OH-terminated amorphous HfO2 (6.7 OH nm⁻²), reaction O-[C2H6ClSi]* + Hf(NMe2)4 → O-Hf(NMe2)3* + [C2H6ClSi]NMe2 (Hf(NMe2)4 = tetrakis(dimethylamido)hafnium) at a full inhibitor layer of dichlorodimethylsilane (bound by SiMe2Cl2 + H* → SiC2H6Cl* + HCl; 3.3 per nm²), less one molecule per cell,, 1.19 nm² cell / ωB97M-V//r²SCAN+rVV10 (remark: not checked against measurements; one patch of a glass that a learned potential made) / reaction energy from the separated reactants to the adsorbed products 0.07 eV / reaction energy between isolated reactants and isolated products -0.71 eV